DFT results

crystal & case & theory & remark & O 1s XPS binding energy shift vs. the mean over O atoms in the defect-free film [eV] \\
\hline
amorphous InGaZnO$_{4}$ & O atom (neighbours Ga at 1.90 Å (which has 4 O), Zn at 2.14 Å (4 O), In at 2.18 Å (4 O), Zn at 2.22 Å (4 O); 2.51 Å from the defect) at an O vacancy (charge +2; the missing O was bonded to 1 Ga and 3 Zn; nearest metals Zn at 2.1 Å, Zn at 2.1 Å, Ga at 2.1 Å, Zn at 2.3 Å and Ga at 3.1 Å) & HSE06 ΔSCF on r2SCAN geometries & not checked against measurements; a learned potential made the glass; without the cell's charged background, about 0.2 eV higher per unit of positive charge & 0.89 \\